First-principles data

hcp Ta (space group P63/mmc) | GGA-PBE | D_calc: 16.07 g/cm3 | mean NN distance: 2.901 angstrom | lattice constant a: 2.901 angstrom | unit cell dimension c: 5.131 angstrom | average of the 12 shortest interatomic distances from the Ta site: 2.982 angstrom [lab value: Ta (Im-3m): density = 16600 kg/m³, or 16.6 g/cm³ (at STP)]
Ga2B2N3As (space group #25) | rev-vdW-DF2 | calculated minimum direct band gap: 1.477 eV